First-principles data

formula	space group	case	method	remark	result
orthorhombic Ti6W3Co2Ni	Cmmm	-	HSE06	doubtful: the cells may be in different spin or electronic states, so their differences needn't come from the stated change	density of states within about 0.4 eV of the Fermi energy 0.624 states/eV per atom; polycrystalline shear modulus in the Voigt-Reuss-Hill approximation 53.88 GPa; polycrystalline Young's modulus (Hill) 147.8 GPa
monoclinic In2Ga4Te3S3	Cm	two-dimensional structure, 1-layer slab	r2SCAN+D3(BJ)-ATM	-	formation energy from the elements -0.50 eV per atom
tetragonal AgCuAl2Se4	I-42m	(100) slab, 5.6 Å thick film	r2SCAN	-	mean NN distance 2.317 Å; height difference between the highest and lowest nuclei in the film 6.189 Å; separation of the closest pair of atoms 2.208 Å
orthorhombic V4Ni2P3	Amm2	-	PBEsol	-	lowest q = 0 optical phonon frequency ν_opt (minus sign if imaginary) 148.5 cm^-1
trigonal Na3Bi	P-3c1	(10-11) slab, 10.3 Å thick film	r2SCAN	-	ionization energy 3.29 eV
orthorhombic In3GaN2As2	Amm2	neutral V_In (site 1 of 2), 32-atom host supercell	HSE06	-	density of states within about 0.4 eV of the Fermi energy 0.207 states/eV per atom
monoclinic SrPdIn4	P2_1/m	(100) slab, 8.8 Å thick film	OFR2	-	density of states within about 0.2 eV of the Fermi energy 0.580 states/eV per atom
tetragonal YTiNbIr2	I-4m2	-	PET-OMAD-S (machine-learned potential)	without LO-TO splitting	highest-frequency Γ mode without LO–TO splitting 285 cm^-1
tetragonal RuRh8	I4/mmm	-	r2SCAN	-	V/N 13.7 A^3/atom
monoclinic Sb4S2SeTe3	Cm	two-dimensional structure, 1-layer slab	HSE06+D3(BJ)	-	electron band mass 0.16 m₀
hexagonal Laves phase CeOs2	-	(10-10) slab, 13.8 Å thick film	r2SCAN	-	mean NN distance 2.719 Å; height difference between the highest and lowest nuclei in the film 12.57 Å; separation of the closest pair of atoms 2.475 Å
tetragonal Au2Ag	I4_1/amd	-	HSE03	-	density of states within about 0.4 eV of the Fermi energy 0.266 states/eV per atom
orthorhombic Ti3VIn2	Amm2	-	r2SCAN	doubtful	calculated band gap E_g 0.00 eV
NbRhAl2	-	(110) thin film, film thickness ~8 Å, plane indexed on the ordered lattice, Cu replacing the outermost Al atoms	HISS	-	density of states within about 0.2 eV of the Fermi energy 0.533 states/eV per atom
orthorhombic Ti2Co3Al	Cmmm	(100) slab, 6.2 Å thick film	PBEsol	-	γ_surf 2.27 J m-2
monoclinic PtPdTe4	C2/m	(110) slab, 7.9 Å thick film	HISS	doubtful: it includes the strain energy of another functional's geometry	γ_surf 0.63 J m-2
tetragonal MoFeRhNi	I-4m2	(100) slab, 7.3 Å thick film	PBEsol	-	calculated band gap E_g 0.00 eV
hexagonal Pt2B	P6_3/mmc	Co_Pt, 1/16 substitution	MACE-MPA-0 (machine-learned potential)	-	substitution energy 0.45 eV
orthorhombic Ca3Pd	Pnma	(100) slab, 7.7 Å thick film	r2SCAN	-	mean NN distance 3.024 Å; height difference between the highest and lowest nuclei in the film 6.082 Å; separation of the closest pair of atoms 2.920 Å
FeRhNi2	I4/mmm	neutral Rh vacancy, 36-atom cell, from the pure elements	r2SCAN	-	E_f 1.89 eV
orthorhombic MgNi6AsP3	Amm2	-	MACE-MPA-0 (machine-learned potential)	-	B_0 143 GPa
monoclinic Pd2Au2Ag3	C2/m	-	PET-OMAD-S (machine-learned potential)	-	polycrystalline shear modulus in the Voigt-Reuss-Hill approximation 43.83 GPa; polycrystalline Young's modulus (Hill) 119.7 GPa; VRH Poisson's ratio 0.365; longitudinal sound speed in the polycrystalline material 3.867 km/s; transverse wave speed c_T in a polycrystalline solid 1.784 km/s; elastic Debye temperature θ_D 237.3 K
rhombohedral BaCaBiBr	R-3m	(10-11) slab, 4.5 Å thick film	r2SCAN+rVV10	-	γ_surf 0.48 J m-2
PtNiCuRu	Imm2	-	r2SCAN	-	transverse wave speed c_T in a polycrystalline solid 2.421 km/s; elastic Debye temperature θ_D 346.4 K